Simulation summary

Ba12SrPd7 (R-3) by r2SCAN meta-GGA -> energy of formation -0.44 eV/atom